Computed values

We ran r2SCAN on the Fe4CoGa2(10-14) surface (R-3m) and found that its E_surf is 2.0 J m-2.
When the Mg4CdV3F16(110) surface (Imm2) is calculated with r²SCAN+U, the E_surf is 0.8 J m-2.
We ran r2SCAN on the Ta17C9N10(010) surface (C2/m) and found that its E_surf is 1.5 J m-2.
When the TaWCN(20-21) surface (P3m1) is calculated with r2SCAN, the E_surf is 3.3 J m-2.
When the (10-10) surface of Li3Sr4CuAs4 (P63/mmc) is calculated with r²SCAN+rVV10, the E_surf is 0.9 J m-2.
We ran r2SCAN on the W13Re12Ga4(310) surface (I-43m) and found that its E_surf is 2.9 J m-2.
When the Li5Ag3Sn4O12(001) surface (C2/m) is calculated with r²SCAN+rVV10 (remark: may be polar), the E_surf is 2.1 J m-2.
We ran r2SCAN on the Hf2W3Ru(01-15) surface (R-3m) and found that its E_surf is 3.0 J m-2.
We ran r²SCAN+D4 on the LiBiCuSbS4(103) surface (Pmn21) and found that its E_surf is 0.4 J m-2.
When the Ta2WC3(10-11) surface (P63mc) is calculated with PBEsol, the E_surf is 3.3 J m-2.
We ran r²SCAN+rVV10 on the (101) surface of Na2ZrCl6 (P42/mnm) and found that its E_surf is 0.2 J m-2.
We ran r2SCAN on the Al12O17(10-10) surface (P63mc) and found that its E_surf is 1.3 J m-2.
We ran r²SCAN+rVV10 on the NaIrS2(0001) surface (R-3m) (another termination) (remark: may be polar) and found that its E_surf is 1.3 J m-2.
When the (100) surface of YZr2O5Cl (P21/c) is calculated with r²SCAN+rVV10, the E_surf is 0.2 J m-2.
We ran r2SCAN on the ScTi2Ni4Pd5(112) surface (P4/mmm) (spin-restricted) and found that its E_surf is 2.1 J m-2.
When the CaP2O6N2H6(001) surface (P21/c) is calculated with r²SCAN+rVV10, the E_surf is 0.8 J m-2.
When the Ta5Zn(111) surface (Cmmm) is calculated with r2SCAN, the E_surf is 2.6 J m-2.
We ran r2SCAN on the Ca10(O2)(PO4)6(0001) surface (P-3) and found that its E_surf is 0.8 J m-2.
When the HfTa2N4(130) surface (Cmcm) is calculated with r2SCAN, the E_surf is 1.6 J m-2.
When the WCoB(101) surface (Pnma) (spin-restricted) is calculated with r2SCAN, the E_surf is 4.0 J m-2.
We ran r2SCAN on the Ta3Ru8Al5(201) surface (P4/mmm) and found that its E_surf is 3.0 J m-2.
We ran PBEsol on the MoRe2B(001) surface (Cmcm) and found that its E_surf is 3.9 J m-2.
We ran r2SCAN on the Cu2In2Se3S(11-1) surface (C2) and found that its E_surf is 0.4 J m-2.
When the (10-1) surface of Na8GaAl4HSi6BO26F (P1) is calculated with r2SCAN, the E_surf is 1.1 J m-2.
When the (0001) surface of CsLi3Ba4As3 (P-6m2) is calculated with r²SCAN+rVV10, the E_surf is 0.0 J m-2.
When the (112) surface of FeCoP (Pnma) is calculated with r2SCAN, the E_surf is 1.7 J m-2.
When the 2H-AuAlO2(20-21) surface (P63/mmc) is calculated with r²SCAN+rVV10 (remark: may be polar), the E_surf is 1.5 J m-2.
We ran r2SCAN on the KTi6C4O4(001) surface (P21/m) and found that its E_surf is 0.5 J m-2.
When the (210) surface of Mn4OsPd27 (Pm-3m) is calculated with r2SCAN, the E_surf is 1.9 J m-2.
We ran r2SCAN on the bismuth trisulfide(0001) surface (R-3m) and found that its E_surf is 0.0 J m-2.
When the Sr3LaTi4O12(201) surface (Im-3) is calculated with r2SCAN, the E_surf is 1.6 J m-2.
We ran r2SCAN on the ReOsSi2P(211) surface (Pbcn) and found that its E_surf is 2.1 J m-2.